{"compound": "amorphous In66Al34 oxide", "method": "r2SCAN+rVV10", "remark": "a learned potential made the glass; this method failed its lab check; its conductivities tend to be low", "AF thermal conductivity at room temperature [W m-1 K-1]": 0.775, "D_th at room temperature [mm²/s]": 0.317}
{"compound": "amorphous Si90Y10 oxynitride with 48% N", "method": "r2SCAN+rVV10", "remark": "a learned potential made the glass; this method failed its lab check; its conductivities tend to be low", "AF thermal conductivity at room temperature [W m-1 K-1]": 1.02, "D_th at room temperature [mm²/s]": 0.528}
{"compound": "Si0.4Al0.3P0.3O2 glass", "method": "r2SCAN+rVV10", "remark": "a learned potential made the glass; this method failed its lab check; its conductivities tend to be low", "AF thermal conductivity at room temperature [W m-1 K-1]": 0.892, "D_th at room temperature [mm²/s]": 0.488}
{"compound": "Si0.54H0.46 glass (mass density 1.951 g cm⁻³)", "method": "r2SCAN+rVV10", "remark": "a learned potential made the glass; this method failed its lab check; its conductivities tend to be low", "AF thermal conductivity at room temperature [W m-1 K-1]": 0.515, "D_th at room temperature [mm²/s]": 0.282}
{"compound": "La0.52Al0.48O1.5 glass", "method": "r2SCAN+rVV10", "remark": "a learned potential made the glass; this method failed its lab check; its conductivities tend to be low", "AF thermal conductivity at room temperature [W m-1 K-1]": 0.778, "D_th at room temperature [mm²/s]": 0.361}
{"compound": "Al0.42Mg0.24Hf0.22Y0.12O1.49 glass", "method": "r2SCAN+rVV10", "remark": "a learned potential made the glass; this method failed its lab check; its conductivities tend to be low", "AF thermal conductivity at room temperature [W m-1 K-1]": 1.01, "D_th at room temperature [mm²/s]": 0.397}
{"compound": "amorphous C31N28Si24H17 at 2.571 g/cm³", "method": "r2SCAN+rVV10", "remark": "a learned potential made the glass; this method failed its lab check; its conductivities tend to be low", "AF thermal conductivity at room temperature [W m-1 K-1]": 1.17, "D_th at room temperature [mm²/s]": 0.579}
{"compound": "Ga11Te89 glass", "method": "r2SCAN+rVV10", "remark": "a learned potential made the glass; this method failed its lab check; its conductivities tend to be low", "AF thermal conductivity at room temperature [W m-1 K-1]": 0.130, "D_th at room temperature [mm²/s]": 0.116}